Q: What does r2SCAN+rVV10 give for Co_3 cluster on TiN(111) with NH at 100% of the next-layer N sites (remark: an idealized termination; this method missed its lab check; reactions weren't searched for, so a lower one may exist)?
A: The ΔE (surface-bond-breaking vs lowest-energy intact configuration) is -0.30 eV.

Task: estimate the r2SCAN+rVV10 result for Nb_4 on clean rutile TiO2(110) (remark: depends on the slab's thickness; this method missed its lab check; reactions weren't searched for, so a lower one may exist).
Answer: ΔE (surface-bond-breaking vs lowest-energy intact configuration) -0.53 eV

Task: estimate the r2SCAN+rVV10 result for the Mg_6 cluster on α-cristobalite SiO2(101) (2.4 OSiMe3/nm², 2.4 OH/nm²) (remark: this method missed its lab check; reactions weren't searched for, so a lower one may exist).
Answer: ΔE (surface-bond-breaking vs lowest-energy intact configuration) -3.74 eV